SevenNet-l3i5 (machine-learned potential) gives a (010) slab of intermetallic Pd3Cu2In (space group Cmmm) (d_slab = 12.3 Å) a surface energy σ of 0.94 J m⁻².
SevenNet-0 (machine-learned potential) predicts that a (111) slab of intermetallic AuAg3In8 (space group Pm-3m) (d_slab = 3.8 Å) has a surface energy σ of 0.40 J m⁻².
PET-OMat-S (machine-learned potential) gives a (010) slab of PSbSnZn (space group Cc) (d_slab = 4.2 Å) a surface energy σ of 0.42 J m⁻².
r²SCAN+rVV10 predicts that the (001) surface of V11Fe (space group Immm) (12.4 Å film) has a surface energy σ of 3.10 J m⁻².
hybrid DFT (HSE06) gives the (110) surface of half-Heusler MgPdSb (space group F-43m) (11.1 Å film) (remark: doubtful: it includes the strain energy of another functional's geometry) a surface energy σ of 0.91 J m⁻².
BEEF-vdW gives the (110) surface of Fe3PtPd2 (space group Pmmm) (8.7 Å film) (remark: doubtful: it includes the strain energy of another functional's geometry) a surface energy σ of 1.70 J m⁻².
HISS predicts that the (10-10) surface of Zr3NiCu2Al3 (space group P-62m) (22.5 Å film) (remark: doubtful: it includes the strain energy of another functional's geometry) has a surface energy σ of 2.21 J m⁻².
r²SCAN+SOC predicts that a (110) slab of intermetallic BaCaZn (space group P4/mmm) (d_slab = 5.5 Å) (remark: doubtful: it includes the strain energy of another functional's geometry) has a surface energy σ of 0.44 J m⁻².
HISS predicts that the (100) surface of VCoNi2Si5 (space group Imm2) (7.6 Å film) (remark: doubtful: it includes the strain energy of another functional's geometry) has a surface energy σ of 1.87 J m⁻².
MACE-MPA-0 (machine-learned potential) predicts that a (100) slab of intermetallic WNi3 (space group I4/mmm) (d_slab = 7.1 Å) has a surface energy σ of 2.86 J m⁻².
TM gives a (11-20) slab of intermetallic RbNaTlBi (space group R3m) (d_slab = 5.3 Å) (remark: doubtful: it includes the strain energy of another functional's geometry) a surface energy σ of 0.28 J m⁻².
DFT (PBEsol) predicts that a (010) slab of CaF4H2 (space group Fddd) (d_slab = 5.0 Å) has a surface energy σ of 0.34 J m⁻².